Simulation summary

| formula | system | theory | remark | result |
|---|---|---|---|---|
| addition WO2Cl2(g) + NH3(g) → WO(NH2)(OH)Cl2(g) | - | CCSD(T)//ωB97X-D3(BJ) | not checked against measurements | 298 K reaction enthalpy -1.8 kJ/mol |
| a free-standing (001) film of 6 cation layers cut from monoclinic (P21/c) ZrO2 | with 1 × (O replaced by NH) on each face per 27 Å² cell | HSE06 on r²SCAN+rVV10 geometries | not checked against measurements; sensitive to the arrangement of H | size of the vacuum-level shift from one face to the other 0.00 eV; ionisation energy minus that of the adsorbate-free film (taken from the bulk valence band edge, mean of both sides) -0.97 eV |
| α-cristobalite SiO2(101) slab terminated by 2.4 Me3SiO and 2.4 OH groups per nm² of surface | F atom (in C4F6; bonded to C; F-C 1.38 Å; one of 3 alike) of reacted hexafluorobutadiene (turned into C5H3F6 (with CH3 from the slab, on Si)), θ = 0.61 nm⁻² | r²SCAN+rVV10 | one of several forms of this termination; other products may be lower | height z (z = 0 at the top heavy atom of the adsorbate-free surface) -0.4 Å |
| electron-attachment-induced AsH3 loss from gas-phase BCl(AsH3) giving BCl⁻ | - | ωB97M-V//ωB97X-D3(BJ) | not checked against measurements; the neutral has a lower form | thermodynamic energy threshold E_thr at 0 K 0.15 eV |